Within r²SCAN+rVV10, initially bare NiAl(110), after adsorbing 17.3 N per nm² (0.92 nm² cell) (remark: a rebuilt layer, which a real surface needn't reach; from a provisional projection; r2SCAN+rVV10's magnetism here may be an artefact) is found to have a mean ICOHP of the intact back bonds to Al before the modification (surface Ni bonded to 1 N of the added atoms) of -1.30 eV.